DFT results

## RuCl(ad) + H(ad) → Ru(ad) + HCl(ad) on Ru(0001)
harmonic transition-state theory on r2SCAN+rVV10//rev-vdW-DF2 results
remark: the same calculation in rev-vdW-DF2 missed its lab check on barriers; probably too high; only an estimate, as no saddle converged
common logarithm of the rate constant of the forward reaction in s⁻¹ per site, at 200 °C and unit coverages: -8.2
common logarithm of the rate constant of the forward reaction in s⁻¹ per site, at 300 °C and unit coverages: -4.1
common logarithm of the rate constant of the forward reaction in s⁻¹ per site, at 400 °C and unit coverages: -1.3
log10 kb (s⁻¹ per site, unit coverages) at 300 °C: 12.5

## α-cristobalite SiO2(101) slab with 4.9 single Si–OH groups per square nanometer of surface, reaction O-GaMe2* + NH2 → O-GaMe(CH2)* + NH3 (hydrogen abstraction by a radical; following O-H* + GaMe3 → O-GaMe2* + CH4; the grafted Ga is bonded to one O and one OH of the surface), cell area 1.63 nm²
RPBE//r2SCAN+rVV10 results
remark: not checked against measurements; a lower path may exist; depends by tenths of an eV on whether the radical is hydrogen-bonded; depends on whether the radical takes a hydrogen bond
barrier height ΔE‡ referenced to the adsorbed reactant state: 0.53 eV
TS energy relative to isolated reactants: 0.28 eV
backward activation energy from the adsorbed product complex: 0.97 eV
overall activation energy (maximum energy increase from any state to any later state, including desorption): 0.53 eV

## rutile TiO2 with 2 In for Ti and 2 Ta for Ti in 8 formula units, lowest arrangement found, stress-free, space group Ima2, the ideal rutile cell's axes a ≤ b, single domain at 0 K and fixed strain
r2SCAN+rVV10 with PBEsol's Born charges and ε∞ results
remark: this method missed its lab check; undoped rutile TiO2 comes out much too soft
mean static relative permittivity: 102
total (electronic + ionic) dielectric constant along a: 107
static dielectric constant along b: 107
static k value in the c direction: 90.8

## amorphous HfO2 with 6.7 OH per nm², benzenethiol adsorbed, 1.19 nm² cell
r2SCAN+rVV10 results
remark: one patch of a glass that a learned potential made
dipole moment change per cell upon adsorption (positive end outward = positive): 0.12 e Å
adsorption-energy ZPE correction: 0.04 eV
ΔS_ads (harmonic, 250 °C, 1 bar): -181 J/(mol K)

## ZrCl4 on amorphous InGaZnO4 with 6.9 OH/nm², 0.86 intact molecules per nm²
RPBE-D3//r2SCAN+rVV10 results
remark: not checked against measurements; one small patch, and a learned potential made the glass; the surface is metastable, as it has a lower form; a bond of the surface opens
binding energy to the surface (negative if bound): -2.40 eV

## Si–H bond-breaking reaction of Si(SiH3)F2–H, a cluster model for Si, with F⁻(aq), extra explicit waters: 3, etchant: 1 M, mechanism: associative, path: alternative to the lowest found
PBE0-D3(BJ)/SMD//B3LYP-D4 results
remark: this method missed its lab check
free energy of activation ΔG_act (25 °C, max. rise from reactants or any prior minimum): 95.8 kJ mol⁻¹

## bare α-Al2O3(0001), C atom (bonded to H and 2 C) of intact adsorbed thiophene, coverage 0.73 per nm²
PBEsol ΔSCF on r2SCAN+rVV10 geometries results
remark: its lab check passed, but had no case like this
BE(C 1s) relative to E_vac of the surface prior to adsorption (single-line experimental calibration): 290.58 eV

## glassy Ga2O3, O atom (bonded to 3 Ga; 3.75 Å from the defect) at an O vacancy (charge +2; the missing O was bonded to 2 Ga; nearest metals Ga at 2.4 Å, Ga at 2.7 Å, Ga at 3.0 Å, Ga at 3.3 Å and Ga at 3.5 Å)
DFT (r2SCAN) results
remark: not checked against measurements; a learned potential made the glass; without the cell's charged background, about 0.2 eV higher per unit of positive charge; with the core hole its sign may differ
O 1s binding energy shift without final-state effects, relative to the O average in the defect-free film: 0.41 eV
initial-state oxygen 1s core-electron binding energy minus that of the same atom without the defect: 0.55 eV

## NH3 + Si(OH)3(OSiF(OH)2) → SiF(OH)2(NH2) + Si(OH)4 (in water), 1 molar in pure water, molecules treated as undissociated, explicit solvent omitted
DLPNO-CCSD(T)/CBS//B3LYP-D4 plus ωB97M-V/SMD solvation results
remark: checked against only a few measurements
Gibbs free energy change for the reaction at 25 °C: 45.6 kJ mol⁻¹

## electron-induced breakup of a free Si(O)H2 molecule into structurally rearranged Si(O)H⁺, a neutral hydrogen atom and 2 outgoing electrons
PBE0-D3(BJ)//ωB97X-D3(BJ) results
remark: not checked against measurements
thermodynamic threshold (T = 0 K): 9.72 eV

## step in which adsorbed CH3NCH2 and adsorbed O react to give adsorbed CH3NCH and adsorbed OH on Mo(110)
harmonic transition-state theory on rev-vdW-DF2 results
remark: this method missed its lab check on barriers; a lower path, on which other bonds change too, may exist
common logarithm of the rate constant of the forward reaction in s⁻¹ per site, at 200 °C and unit coverages: -2.3
common logarithm of the rate constant of the forward reaction in s⁻¹ per site, at 300 °C and unit coverages: 0.4
common logarithm of the rate constant of the forward reaction in s⁻¹ per site, at 400 °C and unit coverages: 2.3
log10 kb (s⁻¹ per site, unit coverages) at 300 °C: 4.3

## gas-phase reaction Al(N(CH3)2)(C2H5)2 → Al(N(CH3)2)(C2H5)(CH2) + CH3
CCSD(T)//PBE0-D3(BJ) results
remark: not checked against measurements
ΔHr(T = 298 K): 336.6 kJ mol⁻¹

## dissociation of adsorbed WOF into adsorbed WO and F on W(110)
RPBE//rev-vdW-DF2 results
activation energy (Ea) relative to the adsorbed reactant state: 1.40 eV

## gaseous SiCl2(py), name: dichloro(pyridine)silicon
binary-encounter-Bethe (BEB) theory on Hartree-Fock orbitals with an ωB97M-V threshold results
remark: not checked against measurements
total cross section for ionization by electron impact at 10 eV: 0.601 Å²
total cross section for ionization by electron impact at 12 eV: 1.48 Å²
total cross section for ionization by electron impact at 15 eV: 4.05 Å²
total cross section for ionization by electron impact at 20 eV: 8.52 Å²
total cross section for ionization by electron impact at 30 eV: 15.0 Å²
total cross section for ionization by electron impact at 50 eV: 20.2 Å²

## aqueous cleavage of the Si-Si bond of SiF-Si across the dimer of a nine-atom cage cut from Si(100) and capped with H (a cluster model of silicon) by water, extra explicit H2O: 3, medium: pure water, mechanism: direct with no adduct
r2SCAN-D4/SMD//B3LYP-D4 results
remark: this method missed its lab check; a lower path may exist
free energy of activation ΔG_act (25 °C, max. rise from reactants or any prior minimum): 80.5 kJ mol⁻¹
log10 k (Eyring, per bond, k in s⁻¹, 25 °C, pure water): -1.3

## HF attack on Si(OH)3-H with Si–H cleavage in water, 1 M etchant, 3 more waters treated explicitly, associative channel
r2SCAN-D4/SMD//B3LYP-D4 results
remark: this method missed its lab check
free energy of activation ΔG_act (25 °C, max. rise from reactants or any prior minimum): 50.8 kJ mol⁻¹
log10 of the Eyring rate constant per bond (s⁻¹) at 25 °C and 1 M etchant: 3.9